Computed values

| formula | symmetry | method | minimum directional electron effective mass [m₀] | maximum directional electron effective mass [m₀] | conduction-band density of states effective mass [m₀] | energy separation to the next conduction band at the CBM [eV] | smallest splitting between the lowest and next conduction bands near the conduction band minimum [eV] | splitting between the spin-up and spin-down conduction band minima [eV] |
|---|---|---|---|---|---|---|---|---|
| Cu3TaTe2Se2 | Cmm2 | a calculation of effective masses (r²SCAN on HSE06's structure, without spin-orbit coupling) | 0.75 | 1.66 | 1.47 | 0.68 | 0.45 | 0.00 |
| KCaBi | P4/nmm | a calculation of effective masses (r²SCAN on HSE06's structure, without spin-orbit coupling) | 0.18 | 0.28 | 0.20 | 1.15 | 1.06 | 0.00 |